Li4Te3S (P1) / GW (G₀W₀@HSE06) / calculated band gap: 1.90 eV
InB3N4 (P-43m), +1% biaxial strain in the (111) plane / r²SCAN / calculated band gap: 3.78 eV
MgBe2F6 (P-31m) / r2SCAN+rVV10 / calculated band gap: 9.59 eV
BeCdGeS3O (P1), -1% biaxial strain in the (010) plane / DD-RSH-CAM / calculated band gap: 3.57 eV